Computed values

Within ωB97X-D3(BJ), the transition state of the gas-phase ligand exchange Ta(CH3)3Cl2 + SiCl(CH3)3 → Ta(CH3)2Cl3 + Si(CH3)4 (singlet path) is found to have a Ta-C distance (breaking bond) of 2.24 Å, a Ta-C Mayer bond order (breaking bond) of 0.78, a Si-Cl distance (breaking bond) of 2.43 Å, a Si-Cl Mayer bond order (breaking bond) of 0.56, a Ta-Cl distance (forming bond) of 2.58 Å and a Ta-Cl Mayer bond order (forming bond) of 0.53.
Within PBEsol on r2SCAN geometries, Pd diffusing by the vacancy mechanism in RuSi [Pm-3m, #221] (substitutional on the Si site, paired with a Si vacancy, chemical potentials limited by the elemental phases or spontaneous vacancy formation, competing compounds neglected) (remark: the same calculation in r2SCAN missed its lab check; may not be converged with the cell's size; diffusion in real samples may be far faster) is found to have an activation energy of diffusion with equilibrium vacancies (Ru-rich) of 3.35 eV and an activation energy of diffusion with equilibrium vacancies (Si-rich) of 4.27 eV.
The band of the Mo-O stretch of O bonded to Mo (the lower in wavenumber of 2 such; one mode per cell) at the reacting site after the step O-H* + MoOCl4 → O-MoOCl3* + HCl on hydroxylated monoclinic HfO2(-111), with 2.3 terminal OH and 2.3 bridging OH per nm² (1.3 nm² cell) was studied in PBEsol (remark: such values missed their lab check in r2SCAN+rVV10; other bonds also changed, which the equation doesn't show; the product may have lower forms), where its harmonic wavenumber equals 911 cm-1.
Within r²SCAN, cobalt at a Σ5 (001) twist grain boundary in face-centered cubic copper (substitutional solute on the Cu site, 3.13 atoms nm⁻²) is found to have a shortest Co-Cu distance of 2.58 Å, a Bader charge of the Co solute of 0.24 e, an expansion normal to the boundary, relative to the clean one of 0.00 Å and a magnetic moment of the Co solute of 1.93 μB.
N diffusion into the Si-terminated NiSi$_2$(111) surface (5.9 N/nm² adlayer (3/cell), weakest-bound atom, subsurface ≤ 2.58 Å deep → 2.58–5.16 Å deep, most stable site of each range, rest on the surface) was studied in r2SCAN+rVV10 on rescaled rev-vdW-DF2 geometries (remark: not checked against measurements; the layer reconstructs the surface, and other reconstructions may be lower; a whole plane shifted sideways, so it may depend on the slab's size), where its overall barrier (without zero-point energy) equals 1.86 eV.
Within ωB97M-V//ωB97X-D3(BJ), gaseous LaCl2(OSiMe3) (name: dichloro(trimethylsiloxo)lanthanum) is found to have a La 6s share of the extra electron's orbital in the relaxed anion of 45 %, a La 5d share of the extra electron's orbital in the relaxed anion of 36 %, a share of the extra electron's orbital in the relaxed anion that lies outside the free atoms' occupied shells of 16 % and a root-mean-square radius of the extra electron's orbital in the relaxed anion of 2.5 Å.
A Ga atom (bonded to 6 O; to 5 O without the defect; 2.56 Å from the defect) at interstitial H (charge +1; as a hydroxyl; nearest metals Zn at 2.3 Å, Ga at 2.5 Å, Ga at 2.6 Å, In at 2.6 Å and In at 2.9 Å) in amorphous indium gallium zinc oxide with an atomic ratio of In:Ga:Zn = 2:1:3 was studied in r²SCAN (remark: such values missed their lab check; a learned potential made the glass; the sign means little, as η is near 1), where its quadrupole coupling C_Q of ⁷¹Ga equals -15.8 MHz and its field-gradient asymmetry η equals 0.96.
Within rev-vdW-DF2, SiH$_2$I$_2$* → SiH$_2$I* + I* on Ni/Si-terminated NiSi(111) with 1.9 acac per nm² (1.54 nm² cell, acac: acetylacetonate) (remark: not checked against measurements) is found to have a reaction energy (each species adsorbed separately) of -1.31 eV.
the gas-phase oxygen atom transfer reaction Mo(CH$_2$CHCHCH$_2$)$_2$ + N$_2$O → MoO(CH$_2$CHCHCH$_2$)$_2$ + N$_2$ was studied in ωB97M-V//ωB97X-D3(BJ) (remark: this method missed its lab check on activation energies; a far lower saddle may exist), where its activation enthalpy at 298 K (from separated reactants, triplet path) equals -48.8 kJ/mol.
An N atom (in C6H18N3Zr; bonded to 2 C and Zr; accepting an H bond from O; one of 3 alike) of the adsorbed product of the step O-H* + Zr(NMe2)4 → O-Zr(NMe2)3* + HNMe2 on amorphous Ta2O5 with 4.7 OH per nm² (coverage 0.79 per nm²) was studied in HSE06 ΔSCF on r2SCAN+rVV10 geometries (remark: not checked against measurements; one small patch, and a learned potential made the glass; the surface is metastable, as it has a lower form; the product may have lower forms), where its core-level N 1s binding-energy shift (relative to N bonded to 2 C and Zr in gaseous Zr(NMe2)4) equals -0.26 eV.
gaseous SnMe3(OPh) (name: trimethyl(phenoxo)tin) was studied in binary-encounter-Bethe (BEB) theory on G0W0 levels//ωB97X-D3(BJ) (remark: not checked against measurements), where its total electron-impact ionization cross section at 50 eV equals 28.4 Å², its total electron-impact ionization cross section at 70 eV equals 29.7 Å², its total electron-impact ionization cross section at 100 eV equals 28.7 Å², its total electron-impact ionization cross section at 200 eV equals 22.5 Å², its total electron-impact ionization cross section at 500 eV equals 13.0 Å² and its total electron-impact ionization cross section at 1000 eV equals 7.87 Å².
Within r²SCAN, a Ga dangling bond (backed by two As and one O) with added F near the interface of Al2O3 on Ga-terminated GaAs(001) (0.5 Å inside GaAs from interface 2, where its bottom cation-terminated (001) surface meets Al$_2$O$_3$) (remark: one site in one model; the site was built around H, so may be tight; a lower structure may be missing; not checked against measurements) is found to have a binding energy (positive if bound) relative to a free F atom (charge 0 before and after) of 5.65 eV, a binding energy (positive if bound) relative to a free F atom (Fermi level at the VBM of GaAs) of 5.10 eV, a binding energy (positive if bound) relative to a free F atom (Fermi level at mid-gap of GaAs) of 5.53 eV and a binding energy (positive if bound) relative to a free F atom (Fermi level at the CBM of GaAs) of 5.60 eV.
Within rev-vdW-DF2//r2SCAN+rVV10, the reaction Cl(g) → Cl(surface) on initially bare Pd(111), after adsorbing 3.8 Cl per nm² (0.79 nm² cell) (remark: r2SCAN+rVV10 missed its lab check; its electronic state is in doubt; r2SCAN+rVV10's magnetism here may be an artefact) is found to have a mean reaction energy (from zero up to this coverage) of -3.22 eV.
One impact of a neutral 35 eV Ar atom on rearranged form of bare β-Si3N4(0001) (incident along the normal, aimed at a point 0.1 Å from the middle of the widest gap between the top atoms, on a line that passes 0.24 Å from N 1.7 Å below the top and 1.54 Å from Si 1.9 Å below the top, slab at 0 K) was studied in r2SCAN molecular dynamics (remark: not checked against measurements; one trajectory, not a mean), where its kinetic energy of the reflected Ar equals 4.32 eV, its share of its energy that the reflected Ar keeps equals 12.4 %, its exit angle of the reflected Ar (from the normal) equals 17 degrees and its scattering angle of the reflected Ar (from its incident direction) equals 163 degrees.
Within PBEsol ΔSCF on r2SCAN geometries, $\mathrm{Sb_{Ga}}$ in zinc-blende GaP [F-43m, #216] (charge 0, atom: Ga with 4 P at 2.36 to 2.39 Å, 4.1 Å from the defect) (remark: such values missed their lab check, which had only other elements; one k-point can split like atoms by about 0.3 eV) is found to have a core-level Ga 2p binding-energy shift (relative to the perfect crystal) of 0.10 eV.
The etch step *OH + *OH → *O + H2O(g) (H2O forming from OH and a neighbouring OH; once the site has reacted with 2 HCl) on ZrO$_2$(001) (monoclinic, clean surface) (simulation box with 1.07 nm² in-plane area) was studied in HSE06-D3(BJ)//r2SCAN+rVV10 (remark: the initial surface may have a lower form; the surface is metastable, as it has a lower form), where its calculated gap of the thin slab with its surface states (before the step) equals 5.06 eV, its highest occupied level of the slab (before the step, relative to vacuum) equals -8.52 eV and its lowest unoccupied level of the slab (before the step, relative to vacuum) equals -3.46 eV.